| Formula | System | Theory | Remark | Result |
|---|---|---|---|---|
| TiO<sub>2</sub> (anatase, (101) surface, no adsorbates) | ordered monolayer of the carboxylic acid C13H23F3O2 (R-COOH → RCOO* + H*, R = 12,12,12-trifluorododecyl, H* on a surface anion), 2.58 molecules/nm², 1 per cell | BEEF-vdW on rev-vdW-DF2 geometries | this kind of calculation missed its lab check; such changes were mostly too negative | work function shift relative to the uncoated surface, from the vacuum potential step in the absence of band bending -0.83 eV |
| hydroxylated β-Ga<sub>2</sub>O<sub>3</sub> substrate, (010) face, OH site density 5.8 nm^-2 (terminal) and 5.8 nm^-2 (bridging) | reaction O-ZnCl* + H2O → O-Zn(OH)* + HCl (co-reactant's ligand exchange; following O-H* + ZnCl2 → O-ZnCl* + HCl; the grafted Zn is bonded to one O and two OH of the surface), periodic surface cell, 1.37 nm² | r2SCAN+rVV10 | the reference surface relaxed to a lower form | transition-state interatomic distance of the H–Cl bond made in the reaction 1.42 Å; transition-state interatomic distance of the Zn–O bond made in the reaction 1.94 Å; TS bond length of the O–H bond that is cleaved 1.38 Å; TS bond length of the Zn–Cl bond that is cleaved 4.47 Å; lower bound on the imaginary mode frequency at the first-order saddle point 54 1/cm |
| gallium nitride | Ca–Mn defect pair (CaGa–MnGa), charge 0, spin 3/2, about Cs symmetry, nucleus: Ga with 4 N at 1.89 to 2.03 Å, 3.3 Å from the atom with the most spin, mean of 2 alike | r2SCAN on HSE06 geometries | - | ⁶⁹Ga quadrupolar coupling constant C<sub>Q</sub> 18.9 MHz; site spin magnetisation (Voronoi-cell integration) 0.011 electrons |
| amorphous In-Ga-Zn oxide (In:Ga:Zn = 3:1:2) | O atom (bonded to 3 In and 1 Ga; to 2 In and 2 Ga without the defect; 3.57 Å from the defect) at an O vacancy (charge +2; the missing O was bonded to 2 In, 1 Ga and 1 Zn; nearest metals In at 1.9 Å, Ga at 2.0 Å, In at 2.6 Å, In at 2.9 Å and Zn at 3.2 Å) | HSE06 on r2SCAN geometries | such values missed their lab check; a learned potential made the glass; includes a lasting rearrangement of the glass | C_Q (e²qQ/h) of ¹⁷O 2.30 MHz |